Computed values

- alpha-cristobalite SiO2 (101) surface carrying 4.9 × 10¹⁴ single silanols/cm², band of the bend of CH bonded to two C and Hf (the 6th highest in wavenumber of 7 such; one mode per cell) at the reacting site after the step O-H* + Hf(MeCp)2Me(OMe) → O-Hf(MeCp)Me(OMe)* + MeCpH, computational cell 1.6 nm² in area: PBEsol (remark: not checked against measurements; the product may have lower forms) infrared intensity (per cell, field normal to the surface) 10 km/mol
- otherwise clean Si(111)-2×2 with adatoms, band of the Ge-H stretch of GeH bonded to three Si (one mode per cell) at the reacting site before the step Cl* + H* → HCl(g) (at an adatom and the nearest rest atom (Si-Cl and Ge-H)), computational cell 1.5 nm² in area: PBEsol (remark: not checked against measurements) infrared intensity (per cell, field normal to the surface) 8.6 km/mol
- amorphous InGaZnO4 with 6.9 OH/nm², band of the antisymmetric Si-H stretch of SiH2 bonded to two O (one mode per cell) at the reacting site after the step O-SiH3* + H2O → O-SiH2(OH)* + H2 (earlier: SiH3(NiPr2) binds at O-H and loses NiPr2 as HNiPr2), computational cell 1.2 nm² in area: PBEsol (remark: not checked against measurements; one small patch, and a learned potential made the glass; the product may have lower forms) infrared intensity (per cell, field normal to the surface) 60 km/mol